DFT results

At the GGA-PBE level, MoS8Sn3 (space group R-3m) (remark: not the ground state) shows a density of states N(E) averaged over approximately E_F ± 0.4 eV of 0.365 states/eV per atom and a spin polarization near E_F of 38.21 %. According to GGA-PBE, Na2KSe3 (space group Amm2) (on the lattice of Na2KS3) (remark: doubtful) has a density of states N(E) averaged over approximately E_F ± 0.4 eV of 0.210 states/eV per atom. According to PW91, C3HfNbTa (space group P3m1) has a density of states N(E) averaged over approximately E_F ± 0.4 eV of 0.287 states/eV per atom. According to GGA-PBEsol, Mo2N3V (space group P-6m2) (biaxial ε_∥ = +0.8%, (11-20) plane) has a density of states N(E) averaged over approximately E_F ± 0.4 eV of 0.495 states/eV per atom, a strain energy E_s of 2.700 meV atom⁻¹ and a mean in-plane normal stress in the tension-positive convention of 6.065 GPa. At the GGA-PBE level, C2GePb3 (space group Cm) shows a density of states N(E) averaged over approximately E_F ± 0.4 eV of 0.183 states/eV per atom. At the r²SCAN level, CInMn3 (space group Pm-3m) (ferromagnetically ordered) shows a density of states N(E) averaged over approximately E_F ± 0.4 eV of 0.601 states/eV per atom, a spin polarization near E_F of -25.62 % and a largest single-site spin moment (m_max) of 2.991 Bohr magnetons. According to TPSS, Ni3PtSi4 (space group Pm) (biaxial ε_∥ = -1.6%, (001) plane) has a density of states N(E) averaged over approximately E_F ± 0.4 eV of 0.286 states/eV per atom. At the rev-vdW-DF2 level, MoNbSe4 (space group P2_1/m) shows a density of states N(E) averaged over approximately E_F ± 0.4 eV of 0.405 states/eV per atom. According to GGA-PBE, CsCl-type AuLi has a density of states N(E) averaged over approximately E_F ± 0.4 eV of 0.233 states/eV per atom and a highest Γ-point phonon frequency of the simulation cell of 415.9 1/cm. According to r²SCAN, Pb3Si3V10 (space group P-62m) has a density of states N(E) averaged over approximately E_F ± 0.4 eV of 0.755 states/eV per atom. At the GGA-PBE level, CLi4OTe6 (space group P-62m) (remark: doubtful) shows a density of states N(E) averaged over approximately E_F ± 0.4 eV of 0.412 states/eV per atom. At the LDA level, O6PbRu2Sr (space group Imm2) shows a density of states N(E) averaged over approximately E_F ± 0.4 eV of 0.709 states/eV per atom, a spin polarization near E_F of -12.35 % and a largest single-site spin moment (m_max) of 0.922 Bohr magnetons.